First-principles data

At the PBEsol+D3 level, CuSiSO2 [Pmc21] (pressure: 4 GPa) (remark: doubtful: the run may have ended in a false, metastable or unconverged electronic or spin state) shows a magnetic moment of 0.00 μB per atom.

According to optPBE-vdW, Ru3CoNi2 [Pmmm] has a magnetic moment of 0.24 μB per atom.

At the PBEsol+D3(BJ) level, CuC4N2H4Cl2 [C2/m] shows a magnetic moment of 0.08 μB per atom.

According to r²SCAN+rVV10, Ba2MnTeO6 [Fm-3m] (under biaxial strain of -0.75% in the (001) plane) (remark: not the ground state) has a magnetic moment of 0.50 μB per atom.

At the r²SCAN level, Mn3AgAs [P-4m2] shows a magnetic moment of 0.00 μB per atom.

When Co (P63/mmc) is measured, the saturation moment per atom is 1.7 μB (0 K). At the r²SCAN level, hcp Co [P63/mmc] shows a magnetic moment of 1.72 μB per atom.

According to r²SCAN, MnRe2FeB4 [Pm] has a magnetic moment of 0.66 μB per atom.

At the LDA (VWN) level, 2H-VTe2 shows a magnetic moment of 0.26 μB per atom.

According to r²SCAN, Sr2CrNbO6 [C2/m] (pressure: 2 GPa) (remark: not the ground state) has a magnetic moment of 0.30 μB per atom.

According to r²SCAN, Ba2MnZn2As2O2 [I4/mmm] (under biaxial strain of +0.5% in the (001) plane) has a magnetic moment of 0.54 μB per atom.

At the r²SCAN+D3(BJ) level, Cu2Si2S3O3 [Pmm2] shows a magnetic moment of 0.08 μB per atom.

According to HSE, CsRb2MnO4 [I-4] has a magnetic moment of 0.25 μB per atom.